{"formula": "HgAg2GeSe2S2", "sg": "Fmm2, orthorhombic", "case": "CB electrons", "xc": "HSE06 + SOC", "highest power factor over relaxation time (300 K) [×10¹⁰ W/(m K² s)]": 1.3, "highest power factor over relaxation time (600 K) [×10¹⁰ W/(m K² s)]": 3.6, "highest power factor over relaxation time (900 K) [×10¹⁰ W/(m K² s)]": 7.0}
{"formula": "NaAlSiO4", "sg": "P213", "case": "electrons", "xc": "r²SCAN + SOC", "highest power factor over relaxation time (300 K) [×10¹⁰ W/(m K² s)]": 3.0, "highest power factor over relaxation time (600 K) [×10¹⁰ W/(m K² s)]": 8.3, "highest power factor over relaxation time (900 K) [×10¹⁰ W/(m K² s)]": 16}